crystal  symmetry  system  method  remark  result
low-density a-InGaZnO4 (ρ = 5.53 g/cm³)  -  O atom (neighbours Ga at 1.94 Å (which has 4 O), Ga at 1.98 Å (4 O), Zn at 2.03 Å (4 O), In at 2.32 Å (4 O); 3.52 Å from the defect) at an O vacancy holding one H (charge 0; as H on metal; the missing O was bonded to 1 In and 2 Ga; nearest metals Ga at 1.7 Å, In at 2.3 Å, Ga at 2.5 Å, Ga at 3.5 Å and Zn at 3.6 Å)  r2SCAN  a learned potential made the glass; it may ionize in a larger cell; this form is never the stable one in HSE06  s contribution to the local spin moment in the PAW sphere 0.011 electrons; p-projected spin density integrated over the atomic PAW sphere 0.059 electrons
Cl/Si(001)-(2×1)  -  reaction GeH4(g) + Cl* → GeH3* + HCl(g) (exchange with a surface group; the two bonds swap partners) at a surface Ge atom next to Ge, 2.36 nm² surface cell  ωB97M-V//r²SCAN+rVV10  not checked against measurements  energy barrier measured from the adsorbed state 1.59 eV; ΔE_TS with reactants at infinite separation as reference 1.42 eV; E_b,rev referenced to the adsorbed products 1.33 eV
reaction Mo(C2H5)Cp2Cl* → Mo(C2H4)Cp2Cl* + H* on Mo(110)  -  -  harmonic transition-state theory on RPBE//rev-vdW-DF2  the barrier may be far too high, as the path may not begin at the reactant's lowest pose; only an estimate, as no saddle converged  log10 of the forward rate coefficient in s⁻¹ at 200 °C 7.7; log10 of the forward rate coefficient in s⁻¹ at 300 °C 8.6; log10 of the forward rate coefficient in s⁻¹ at 400 °C 9.3
SiC  #216  fully relaxed (111)[1-10] shear deformation  PBEsol  -  true (Cauchy) shear stress when sheared by 1.4% 2.10 GPa; true (Cauchy) shear stress when sheared by 3.5% 5.22 GPa; true (Cauchy) shear stress when sheared by 7% 10.2 GPa; true (Cauchy) shear stress when sheared by 10.5% 14.8 GPa; true (Cauchy) shear stress when sheared by 14% 18.8 GPa; true (Cauchy) shear stress when sheared by 17.5% 22.2 GPa
bare r-TiO2(110) (r = rutile)  -  etch step CF3I(g) → CF3 (on 1 O and 1 Ti) + I (on 1 Ti) (CF3I breaking its C-I bond), 1.15 nm² surface cell  r²SCAN+rVV10  sensitive to the slab's thickness  ΔZPE of activation from the adsorbed state -0.02 eV; change in zero-point energy from the separated reactants to the transition state -0.01 eV; ZPE contribution to the adsorption energy of the unreacted adsorbed state 0.01 eV; ZPVE correction to ΔE_rxn (product relative to separated reactants) 0.05 eV
hydroxylated (-111) face of monoclinic-phase HfO2 with singly coordinated OH at 2.3 nm⁻² and bridging OH at 2.3 nm⁻²  -  band of the antisymmetric C-H stretch of CH3 bonded to Si (6 modes per cell) at the reacting site after the step O-H* + SiMe3(NMe2) → O-SiMe3* + HNMe2, cell area 1.3 nm²  r²SCAN+rVV10  not checked against measurements; the product may have lower forms  infrared intensity I_⊥ (per cell, field perpendicular to the surface plane) 18 km/mol
the transition state of the gas-phase reaction Zr(N(CH3)2)4 + SiH(NH2)3 → ZrH(N(CH3)2)3 + Si(NH2)3(N(CH3)2)  -  singlet path; second reactant: a molecular model of a hydride on nitride; surface modeled: silicon nitride  ωB97X-D3(BJ)  another of the model's groups binds in the highest saddle, which may lie too low  bond-breaking Zr···N distance 2.33 Å; Zr-N Mayer bond order (breaking bond) 0.38; bond-breaking Si···H distance 1.61 Å; Si-H Mayer bond order (breaking bond) 0.65; forming Zr–H bond length 2.14 Å; Mayer bond index for the forming Zr-H bond 0.29
[Ta(C2H3O2)2(OH)3] in water  -  pentagonal bipyramidal, singlet, ligand bound by 4 carboxyl O; ligand, in any protonation state: acetate  ωB97M-V/SMD//B3LYP-D4 with 12 explicit outer waters  -  total IAO charge of the explicit outer hydration shell -0.02 e
bare Co(0001)  -  full inhibitor layer of acetylacetone (enol) (bound by Hacac → C5H7O2* + ½ H2), 1.47 nm² cell, 2.7 molecules per nm²  optB88-vdW//r²SCAN+rVV10  r2SCAN+rVV10 missed its lab check on layers' densities and losses  mean energy of reaction per molecule -1.05 eV; reaction energy for returning the most weakly bound molecule to the layer -0.79 eV
CaPtSn  #62  structure optimized with r2SCAN, axes chosen so that c > a > b  r²SCAN + spin-orbit coupling  -  specific Sharvin conductance, (111) plane 0.384 ×10¹⁵ S/m²
the aqueous cleavage of the B-N bond of B(OH)2-NHBH2 (a cluster model of boron nitride) by OH⁻  -  3 further explicit waters, etchant at 1 mol/L, associative path  ωB97M-V/SMD//B3LYP-D4  this method missed its lab check  gas-phase electronic contribution to the activation free energy at 25 °C 130.8 kJ/mol; continuum solvation contribution to the Gibbs energy of activation at 25 °C -36.6 kJ/mol; vibrational zero-point term in the activation Gibbs energy at T = 25 °C -14.6 kJ/mol; thermal correction to ΔH‡ at 25 °C (ZPE not included) -1.7 kJ/mol; entropic barrier −TΔS‡ at 25 °C 4.2 kJ/mol
amorphous Si3N4 with 4.3×10¹⁴ cm⁻² NH2 and 4.3×10¹⁴ cm⁻² NH  -  (ethylcyclopentadienyl)(pyrrolyl)ruthenium adsorbed on a full inhibitor layer of acetic acid (bound by AcOH + NH2* → C2H3O2* + NH3; 4.3 per nm²), less one molecule per cell,, 1.16 nm² supercell  optB88-vdW//r²SCAN+rVV10  not checked against measurements; one patch of a glass that a learned potential made; the slab has a lower form  ΔE_ads for the molecularly adsorbed state (negative = stable) -1.24 eV
amorphous Ga-Zn-O with Ga:Zn = 5:1  -  Ga atom (neighbours O at 1.80, 1.85 and 1.89 Å; nearest metal Ga at 2.59 Å; 1.95 Å from the defect) with the most spin in its sphere at an O vacancy holding one H (charge 0; as H on metal; the missing O was bonded to 3 Ga; nearest metals Ga at 1.9 Å, Ga at 1.9 Å, Ga at 2.0 Å, Ga at 3.6 Å and Zn at 3.7 Å)  HSE06 on r²SCAN geometries  a learned potential made the glass; this form is never the stable one in HSE06  s contribution to the local spin moment in the PAW sphere 0.067 electrons; p-projected spin density integrated over the atomic PAW sphere 0.087 electrons; on-site d spin population (PAW sphere) 0.015 electrons
CaPd2P2  #139  J ⟂ [010] within the (100) surface plane, single crystal, Fuchs-Sondheimer-type diffuse surfaces with p = 0  r²SCAN + a Boltzmann size-effect model  not checked against measurements; its bulk resistivity comes from a calculation that missed its lab check  295 K resistivity of a 5 nm-thick film 17.4 μΩ-cm; 295 K resistivity of a 10 nm-thick film 14.7 μΩ-cm; 295 K resistivity of a 20 nm-thick film 13.1 μΩ-cm
a-InGaZnO (In:Ga:Zn = 5:1:3)  -  In atom (neighbours O at 2.07, 2.10, 2.15, 2.16 and 2.17 Å; nearest metal Zn at 2.97 Å; 5.2 Å from the defect) at an O vacancy (charge +1; the missing O was bonded to 2 In and 2 Zn; nearest metals Zn at 2.0 Å, Zn at 2.0 Å, In at 2.5 Å, In at 2.7 Å and Zn at 2.8 Å)  r2SCAN  not checked against measurements; a learned potential made the glass; it may ionize in a larger cell; this method's Ga and In couplings were 30 to 70% too small in two measured radicals; the isotropic part lacks core polarization; this form is never the stable one in HSE06  A_iso(¹¹⁵In) 102 MHz; principal ¹¹⁵In hyperfine coupling constant of least magnitude 100 MHz; A_mid(¹¹⁵In) (hyperfine principal value of intermediate magnitude) 100 MHz; ¹¹⁵In A-tensor principal value (largest by absolute value) 107 MHz
V_O in a-In-Ga-Zn-O (In:Ga:Zn = 1:3:2)  -  realization no. 8 of the 168-atom cell, electron chemical potential at the CBM, atomic reference ½O2  HSE06 (relaxed in HSE06)  a learned potential made the glass; not checked against measurements  formation energy at the most stable site in charge state +2 2.77 eV; formation energy at the most stable site in charge state 0 2.86 eV
gas-phase reaction Ni(CO)3(N2) → Ni(CO)3 + N2  -  -  a collision-limit estimate on r²SCAN-D4//PBE0-D3(BJ)  not checked against measurements  upper limit of log10 k∞ (k∞ in s⁻¹) at 200 °C 11.5; upper limit of log10 k∞ (k∞ in s⁻¹) at 300 °C 12.4; upper limit of log10 k∞ (k∞ in s⁻¹) at 400 °C 13.1
the gas-phase ion-pair formation e⁻ + IrCp(PMe3) → IrCp⁻ + PMe3⁺ + e⁻  -  -  PBE0-D3(BJ)//ωB97X-D3(BJ)  not checked against measurements  thermodynamic threshold energy at 0 K 9.47 eV
the gas-phase ion-pair formation e⁻ + IrO(OH)2 → Ir(OH)2⁺ + O⁻ + e⁻  -  -  PBE0-D3(BJ)//ωB97X-D3(BJ)  not checked against measurements; includes a large, rough spin-orbit shift  thermodynamic threshold energy at 0 K 12.06 eV
the gas-phase reaction MoOCl3 → MoOCl2 + Cl  -  -  ωB97M(2)//PBE0-D3(BJ)  -  reaction enthalpy Δ_rH at T = 298 K 325.2 kJ/mol
cubic In2O3  -  oxygen vacancy, charge +1, spin 1/2, about C1 symmetry, nucleus: In with 6 O at 2.12 to 2.23 Å, 6.75 Å from the atom with the most spin  r²SCAN on HSE06 geometries  probably depends on the cell's size; the isotropic part lacks core polarization  ¹¹⁵In isotropic hyperfine constant 159 MHz; anisotropic ¹¹⁵In hyperfine interaction constant b (A∥ = a + 2b) 0.99 MHz
TiAl3  #139  hydrogen interstitial, another low-energy site, H with 3 Al and 2 Ti neighbors, 1.72 Å from the nearest ideal Al lattice position  r2SCAN  -  partial charge on hydrogen from Bader analysis -1.10 e; volume of the H atom's Bader basin 7.0 Å^3
substitutional N at the O site in a-InGaZnO with In:Ga:Zn = 2:3:1  -  where the host O atom was bonded to Ga at 1.88 and 2.02 Å, to Zn at 2.12 Å and to In at 2.22 Å  r2SCAN  a learned potential made the glass; not checked against measurements, and a related check on crystals missed; one site in one model  ε(1+/1−) − E_v 0.46 eV
a-SiO2 after densification  -  reaction Si-O + H2O → Si-OH + H-O of one molecule with one Si-O bond, scissile bond of 1.64 Å chosen to give a low-energy product, attacked Si center 4-fold coordinated by O, departing O 2-fold by Si with a bond angle of 123°  PBE0-D3(BJ) on r²SCAN+rVV10 geometries  barely checked against measurements; the glass is a bond-switching model; probably about 0.2 eV too low, to judge by coupled cluster on molecules  relative TS energy ΔE_TS (w.r.t. the gas-phase reactant and guest-free glass) 0.96 eV; activation barrier ΔE‡ referenced to the molecule's most stable precursor state at the bond 0.94 eV